| Crystal | Method | Magnitude of the valence-band spin splitting [meV] | Valence-band spin-splitting strength αv [eV Å] | Spin splitting ΔCB [meV] | Spin-splitting strength α in the conduction band [eV Å] |
|---|---|---|---|---|---|
| β-Tl2UO2(TeO3)2 | r2SCAN + SOC | 0.00 | 0.00 | 0.00 | 0.00 |